## α-Li2MnSnS4
r2SCAN meta-GGA results
rms displacement at 298 K (Sn, a): 0.106 Å
rms displacement at 298 K (Sn, b): 0.110 Å
rms displacement at 298 K (Sn, c): 0.107 Å
rms displacement at 298 K (S, a): 0.120 Å
rms displacement at 298 K (S, b): 0.119 Å
rms displacement at 298 K (S, c): 0.118 Å

## monoclinic Gd4B4O11F2 (C2/c)
r2SCAN meta-GGA results
rms displacement at 298 K (O, a): 0.085 Å
rms displacement at 298 K (O, b): 0.073 Å
rms displacement at 298 K (O, c): 0.073 Å
rms displacement at 298 K (F, a): 0.082 Å
rms displacement at 298 K (F, b): 0.101 Å
rms displacement at 298 K (F, c): 0.125 Å

## orthorhombic PdGeS (Pca21)
r2SCAN meta-GGA results
rms displacement at 298 K (Pd, a): 0.065 Å
rms displacement at 298 K (Pd, b): 0.064 Å
rms displacement at 298 K (Pd, c): 0.065 Å
rms displacement at 298 K (Ge, a): 0.071 Å
rms displacement at 298 K (Ge, b): 0.072 Å
rms displacement at 298 K (Ge, c): 0.072 Å

## hexagonal BaCuP (P-6m2)
r2SCAN meta-GGA results
rms displacement at 298 K (Ba, c): 0.093 Å
rms displacement at 298 K (Ba, perpendicular to c): 0.093 Å
rms displacement at 298 K (Cu, c): 0.093 Å
rms displacement at 298 K (Cu, perpendicular to c): 0.100 Å
rms displacement at 298 K (P, c): 0.100 Å
rms displacement at 298 K (P, perpendicular to c): 0.082 Å

## monoclinic La4SbTe2Se (P2/m)
r2SCAN+rVV10 results
rms displacement at 298 K (La, a): 0.096 Å
rms displacement at 298 K (La, b): 0.095 Å
rms displacement at 298 K (La, c): 0.095 Å
rms displacement at 298 K (Sb, a): 0.087 Å
rms displacement at 298 K (Sb, b): 0.086 Å
rms displacement at 298 K (Sb, c): 0.090 Å

## orthorhombic Cu2HgSnS4 (Pmn21)
r2SCAN meta-GGA results
rms displacement at 298 K (Sn, a): 0.101 Å
rms displacement at 298 K (Sn, b): 0.102 Å
rms displacement at 298 K (Sn, c): 0.097 Å
rms displacement at 298 K (S, a): 0.108 Å
rms displacement at 298 K (S, b): 0.110 Å
rms displacement at 298 K (S, c): 0.103 Å

## Cu3NbSe3S (R3m)
r2SCAN meta-GGA results
rms displacement at 298 K (S, c): 0.091 Å
rms displacement at 298 K (S, perpendicular to c): 0.104 Å

## tetragonal Cu2WTe4 (P-42m)
r2SCAN+rVV10 results
rms displacement at 298 K (Cu, c): 0.146 Å
rms displacement at 298 K (Cu, perpendicular to c): 0.115 Å
rms displacement at 298 K (W, c): 0.110 Å
rms displacement at 298 K (W, perpendicular to c): 0.091 Å
rms displacement at 298 K (Te, c): 0.130 Å
rms displacement at 298 K (Te, perpendicular to c): 0.119 Å

## Li2Fe(SO4)2 (P21/c)
r2SCAN+U results
rms displacement at 298 K (Li, a): 0.127 Å
rms displacement at 298 K (Li, b): 0.112 Å
rms displacement at 298 K (Li, c): 0.124 Å
rms displacement at 298 K (Fe, a): 0.091 Å
rms displacement at 298 K (Fe, b): 0.084 Å
rms displacement at 298 K (Fe, c): 0.093 Å

## X2-Y2SiO5 (C2/c)
r2SCAN meta-GGA results
rms displacement at 298 K (Y, a): 0.070 Å
rms displacement at 298 K (Y, b): 0.073 Å
rms displacement at 298 K (Y, c): 0.066 Å
rms displacement at 298 K (Si, a): 0.064 Å
rms displacement at 298 K (Si, b): 0.064 Å
rms displacement at 298 K (Si, c): 0.070 Å

## trigonal Sr10(PO4)6S (P-3)
r2SCAN meta-GGA results
rms displacement at 298 K (S, c): 0.115 Å
rms displacement at 298 K (S, perpendicular to c): 0.088 Å

## rhombohedral Pt2S3 (R-3m)
r2SCAN+rVV10 results
rms displacement at 298 K (Pt, c): 0.073 Å
rms displacement at 298 K (Pt, perpendicular to c): 0.058 Å
rms displacement at 298 K (S, c): 0.082 Å
rms displacement at 298 K (S, perpendicular to c): 0.069 Å

## In4Se3S2 (C2/m)
r2SCAN+rVV10 results
rms displacement at 298 K (S, a): 0.110 Å
rms displacement at 298 K (S, b): 0.104 Å
rms displacement at 298 K (S, c): 0.109 Å

## monoclinic AgCuPtO4 (C2/m)
r2SCAN meta-GGA results
rms displacement at 298 K (Ag, a): 0.090 Å
rms displacement at 298 K (Ag, b): 0.093 Å
rms displacement at 298 K (Ag, c): 0.096 Å
rms displacement at 298 K (Cu, a): 0.077 Å
rms displacement at 298 K (Cu, b): 0.072 Å
rms displacement at 298 K (Cu, c): 0.075 Å

## triclinic Li2NiW2O8 (P-1)
r2SCAN+U results
rms displacement at 298 K (W, a): 0.058 Å
rms displacement at 298 K (W, b): 0.059 Å
rms displacement at 298 K (W, c): 0.060 Å
rms displacement at 298 K (O, a): 0.078 Å
rms displacement at 298 K (O, b): 0.079 Å
rms displacement at 298 K (O, c): 0.080 Å

## monoclinic La2CoHfO6 (P21/c)
r2SCAN+U results
rms displacement at 298 K (Hf, a): 0.061 Å
rms displacement at 298 K (Hf, b): 0.062 Å
rms displacement at 298 K (Hf, c): 0.061 Å
rms displacement at 298 K (O, a): 0.084 Å
rms displacement at 298 K (O, b): 0.087 Å
rms displacement at 298 K (O, c): 0.086 Å